Simulation summary

When substitutional gallium on the zinc site in monoclinic Sr3Pt7Zn2 (C2/m) (1 in 6) is calculated with HSE06, the substitution energy is -0.53 eV.
When Cu3AgZn2Si2S8 (C2) is calculated with r2SCAN, the theoretical band gap is 1.95 eV.
We ran MVS on cubic NpS (Fm-3m) and found that its theoretical band gap is 0.00 eV.
We ran HSE06 on a neutral S vacancy (4-fold site) in MnBiS2Br (C2/m) (30-atom cell) (remark: not the ground state) and found that its theoretical widest gap near the Fermi level is 1.507 eV, its theoretical gap between filled and empty levels is 1.507 eV, its net spin moment of the cell is 30 μB and its largest spin moment on one atom is 4.596 μB.
When substitutional gold on the nickel site in tetragonal NiHfP2 (P4/nmm) (1 in 8) is calculated with r2SCAN, the density of states within about 0.4 eV of the Fermi level is 0.430 states/eV per atom.
We ran TM on a neutral Mo vacancy (next to 12 Fe and 4 Mo) in ScMo3Fe8 (P3m1) (36-atom cell) (remark: doubtful) and found that its density of states within about 0.4 eV of the Fermi level is 1.148 states/eV per atom, its spin polarisation near the Fermi level is -1.99 %, its net spin moment of the cell is 2.115 μB and its largest spin moment on one atom is 2.127 μB.
We ran TASK on a (100)-oriented orthorhombic La2SnO5 surface (Pbam) (9.8 Å film) and found that its ionization potential is 5.77 eV.
We ran PBEsol on a (101)-oriented tetragonal Rh5Zn surface (P4/mmm) (10.5 Å film) and found that its surface energy is 2.53 J/m2.